Simulation summary

[RPBE] (111) twin boundary in MnP-type NiSi with interstitial fluorine, 0.88 solute atoms per nm² (remark: not checked against measurements): E_seg at the most stable site vs. the same site type in bulk NiSi (negative if bound) = -1.50 eV